Calculated properties

Crystal, Space group, System, Method, Remark, Result
RbKAgP, P21/m, "neutral Rb_Ag center, 32-site supercell", DFT-r2SCAN, -, largest host-atom relaxation distance 0.479 Å
Mn2Fe3Co2, C2/m, -, PBEsol+DMFT, -, largest paramagnetic-state d-shell local moment at long times 3.197 μ_B; maximum short-time (τ = 0) d-shell moment 3.458 μ_B
In3GaSeS3, Pm, "Pb_In center (next to 1 In and 3 S), 1 out of 12", optB88-vdW, doubtful: it includes the strain energy of another functional's geometry, substitution energy 1.1 eV
Ba2MgAl7, P-4m2, "Ag_Mg center, 1 out of 4", r²SCAN+SOC, -, density of electronic states g(E) within roughly 0.4 eV on either side of the Fermi level 0.291 states/eV per atom
MgZrPdZn, F-43m, "(110) surface, 4.6 Å slab", DFT-HSE06, doubtful: it includes the strain energy of another functional's geometry, surface energy γ 1.4 J/m²
Zn2Si2PSbAs2, C2, -, PBEsol+D3(BJ), -, CBM effective mass 0.19 m0
GaTaO4, Pnc2, "neutral Ga-on-Ta antisite, 24-atom cell", DFT-PBEsol, -, total spin magnetic moment of the cell 2 μ_B; maximum local spin moment 0.375 μ_B
Ta3Mo2, R-3m, "neutral V_Ta center (next to 6 Mo and 8 Ta), 35-site supercell", DFT-r2SCAN, doubtful: the result may have an error that comes from the set-up or the analysis, average outward relaxation of the first-neighbor shell around the defect -0.015 Å